When Ga₇PSb₆ in I-4m2 is calculated with PET-OMAD-S (machine-learned potential), the volume is 27.2 Å³ per atom.
We ran PET-OMat-S (machine-learned potential) on BaAg₂Si₂ in I4/mmm and found that its lowest optical phonon at the zone centre (negative if imaginary) is 70.40 cm⁻¹.
We ran DFT (PBEsol) on Tl2H2I3Br in Fmm2 and found that its longitudinal speed of sound in a polycrystal is 2.027 km/s, its transverse speed of sound in a polycrystal is 1.049 km/s and its elastic Debye temperature is 111.8 K.
We ran optB88-vdW on AgCu₂Al in Pmm2 and found that its volume is 14.1 Å³ per atom.
We ran DFT (r2SCAN) on ordered Sc₀.₂₅Ga₀.₂₅Al₀.₅N in Cmmm (-1.2% strain applied along the [100] axis) and found that its energy relative to the unstrained cell is 1.873 meV/atom and its uniaxial stress, positive in tension is -5.170 GPa.
When LaNiCuGa in R3m is calculated with hybrid DFT (HSE06) (remark: without LO-TO splitting), the top optical phonon is 217 cm⁻¹.
Measurements on unstrained CaF2 (fluorite, Fm-3m) find a thermal conductivity of 10 W/(m K) (273 K), a thermal conductivity of 9.5 W/(m K) (298 K, natural) and a thermal conductivity of 9.7 W/(m K) (300 K). When CaF₂ in Fm-3m (-1.5% strain applied along the [111] axis) is calculated with DFT (PBEsol), the lowest optical phonon at the zone centre (negative if imaginary) is 250.9 cm⁻¹, the mean lattice thermal conductivity at 300 K is 9.752 W/(m K), the lattice thermal conductivity across the c axis at 300 K is 9.431 W/(m K), the lattice thermal conductivity along the c axis at 300 K is 10.40 W/(m K) and the mean lattice thermal conductivity at 300 K with a single isotope of each element is 9.802 W/(m K).
When Ti₂W₃C₅ in Amm2 is calculated with DFT (PBEsol), the density of states within about 0.2 eV of the Fermi level is 0.749 states/eV per atom, the shear modulus (Hill average) is 165.5 GPa, the Young's modulus (Hill average) is 422.6 GPa, the Poisson's ratio (Hill average) is 0.277, the longitudinal speed of sound in a polycrystal is 6.878 km/s and the transverse speed of sound in a polycrystal is 3.821 km/s.
We ran hybrid DFT (HSE06) on Au₄In₂Sn₃BiSb₂ in I-42m and found that its volume is 25.7 Å³ per atom.
When TiNb₂Sb in P4₂/mmc is calculated with hybrid DFT (HSE06), the energy of formation is -0.41 eV per atom.
We ran DFT (r2SCAN) on ordered Sr₂.₅Ca₀.₅Ag₂In in C2/m and found that its calculated band gap is 0.00 eV.
When LaAlOTe2 in Pca21 is calculated with hybrid DFT (HSE06), the mean electron mass is 0.62 electron masses.
When TaCoRh in C2/m (-1.5% (001) biaxial strain, out-of-plane dimension fixed) is calculated with DFT (r2SCAN) (remark: without LO-TO splitting), the top optical phonon is 267 cm⁻¹.
When AuAgAl₂ in P4/mmm is calculated with SCAN (remark: doubtful), the mean Fermi velocity is 10.66 10⁵ m/s.
We ran HISS on Li₂ReCl₆ in R-3 and found that its largest spin moment on one atom is 2.215 μB.
When ordered Al₀.₅In₀.₅GaS₂Se in P1 (+2.4% strain applied along the [010] axis) is calculated with hybrid DFT (HSE06), the volume is 24.7 Å³ per atom.
When Cs₂YSbTe₄ in P2/m is calculated with DFT (r2SCAN), the mean distance from the Cs site to its 6 nearest neighbours is 3.821 Å.
We ran LDA+SOC on Zr₂Ta₂Rh in I4/mmm and found that its density of states within about 0.2 eV of the Fermi level is 0.987 states/eV per atom.
When LaZrCo₂Si₂ in P-3m1 (-3% equibiaxial strain in (0001)) is calculated with hybrid DFT (HSE06), the volume is 16.9 Å³ per atom.
When IrNiSi₄ in R-3m is calculated with WC, the density of states within about 0.2 eV of the Fermi level is 0.224 states/eV per atom.
We ran MACE-MPA-0 (machine-learned potential) on Sc₂CuAg in P4/mmm and found that its energy of formation is -0.28 eV per atom.
When FrLuS₂ in P6₃/mmc is calculated with PET-MAD-S 1.6 (machine-learned potential), the elastic constant C44 is 17.73 GPa, the Poisson's ratio (Hill average) is 0.262, the longitudinal speed of sound in a polycrystal is 3.414 km/s, the transverse speed of sound in a polycrystal is 1.938 km/s and the elastic Debye temperature is 209.6 K.
We ran GFN1-xTB (tight binding) on Sn₃Ge₄C in P3m1 (at 3 GPa) and found that its lowest optical phonon at the zone centre (negative if imaginary) is -35.61 cm⁻¹.
When BaMg2Cu2 in I4/mmm is calculated with DFT (PBEsol), the lowest optical phonon at the zone centre (negative if imaginary) is 95.14 cm⁻¹.